Simulation summary

According to r2SCAN+U, triclinic Ba8Pd8O23 (P-1) has an average volume per atom of 15.4 Å³/atom.
According to HSE06, orthorhombic KTcO4 (Pbcn) has a theoretical energy band gap of 4.75 eV.
According to r2SCAN, the (20-1) surface of Sr5Pt2Zn5 (C2/m) has a surface energy of 0.57 J m⁻².
According to r2SCAN+rVV10, cubic CaPbS2 (Fd-3m) has a magnetic moment of 0.00 μB per atom.